DFT results

MoO3 (Pna21)
functional: r2SCAN meta-GGA
electrons per atom (filled shells, Mo 4d): 3.3
band centre from the valence band top (filled shells, Mo 4d): -4.11 eV
electrons per atom (filled shells, O 2p): 4.7
band centre from the valence band top (filled shells, O 2p): -2.44 eV

Ag2ClF2 (Fddd, orthorhombic)
functional: r2SCAN meta-GGA
mean electron effective mass: 2.10 m_e

SrPtAuBi2 (P21/m)
functional: r2SCAN+rVV10
interband ε2 (3 eV): 13
interband ε2 (5 eV): 7.1

Al8BC5 (R-3m, rhombohedral)
functional: r2SCAN meta-GGA
calculated band gap: 0.00 eV

AgMnO3 (Im-3)
functional: r2SCAN+U
electrons per atom (filled shells, Ag 4d): 9.3
band centre from the Fermi level (filled shells, Ag 4d): -3.76 eV
electrons per atom (filled shells, Mn 3d): 4.8
band centre from the Fermi level (filled shells, Mn 3d): -4.49 eV
electrons per atom (filled shells, O 2p): 5.0
band centre from the Fermi level (filled shells, O 2p): -3.83 eV

InMn5Ti6 (Immm, orthorhombic)
functional: r2SCAN meta-GGA
magnetisation: 0.42 T
spin polarisation at Fermi level: -33 %

Be4KO7Sb (P6_3mc, hexagonal)
functional: r2SCAN meta-GGA
electron mass (in the ab plane): 0.49 m_e
electron mass (along c): 1.4 m_e

AsN2U2 (P-3m1, trigonal)
functional: r2SCAN meta-GGA
states at the Fermi level per eV per atom of its element (U 6d): 0.056
states at the Fermi level per eV per atom of its element (U 5f): 0.94
states at the Fermi level per eV per atom of its element (As 4s): 0.001
states at the Fermi level per eV per atom of its element (As 4p): 0.043
states at the Fermi level per eV per atom of its element (N 2p): 0.019